Simulation summary

1. fluorinated monoclinic HfO2(-111) at a coverage of 18.3 F nm⁻², one impact of a neutral 50 eV Ne atom, 0° incidence, line of flight 1.14 Å from F located 1.0 Å above the top and 1.30 Å from Hf located 0.5 Å under the top, surface temperature 0 K: r2SCAN molecular dynamics (remark: not checked against measurements; one trajectory, not a mean) relaxed Ne depth below the highest host atom (negative above), for the Ne that stays 1.5 Å, distance from the Ne that stays to the nearest F atom (after relaxing) 2.31 Å, number of the slab's original bonds that stay broken between surviving atoms after relaxing 16, newly formed bond count in the slab among the atoms that remain, after relaxation 11